Calculated properties

Formula	Space group	System	Method	Remark	Work function φ [eV]	measured
C40 VSi2	P6422	(0001) surface, 8.5 Å film	PW91	-	4.17	VSi2 (P6222): work function = 3.2 eV (298 K)
MoSSe	-	Cl substituting for Se in a sheet, 25% Cl	TPSS	doubtful	4.07	-
CeP2Rh2	P4/nmm, tetragonal	(100) surface, 4.1 Å film	WC	-	4.21	-
B20 nickel monosilicide	P2_13, cubic	(001) surface, 6.7 Å film	PBEsol	-	4.67	NiSi (Pnma): work function = 4.82 eV
Hf2S6V	C2/m, monoclinic	freestanding sheet, 2 layers	PBE+D3(BJ)	-	5.91	-
NiSi2	Fm-3m	(111) surface, 12.4 Å film	r²SCAN	-	4.62	NiSi2 (Fm-3m): work function = 5.03 eV
NbWS2Se2	Cm	sheet, 1 layer	LDA	-	5.88	-
Al2NiPt	P2_1, monoclinic	(100) surface, 4.7 Å film	r2SCAN+rVV10	-	4.72	-
Sc2InN3	P-3m1	(10-10) surface, 5.6 Å film	RPBE	-	1.89	-
Mo2NbW	Cmm2, orthorhombic	(010) surface, 9.1 Å film	PBE	-	4.55	-
AlGaSb2	Cm, monoclinic	(010) surface, 8.4 Å film	LDA	-	4.66	-
CuAl4	C2/m	(001) surface, 17.8 Å film	r²SCAN	-	4.28	-
GaGe2V	P3m1, trigonal	(11-20) surface, 4.1 Å film	PBE	-	4.22	-
indium(III) antimonide	Pmmn, orthorhombic	(010) surface, 9.1 Å film	LDA	-	4.73	InSb (zincblende, F-43m): work function = 4.8 eV (300 K)
AlC2Ti	R-3m, rhombohedral	(10-10) surface, 4.4 Å film	PBE	-	3.75	-
niobium disilicide	-	film with its surfaces parallel to the (0001) planes, about 9 Å thick, with Mo for the outermost Nb	optB88-vdW	-	4.60	-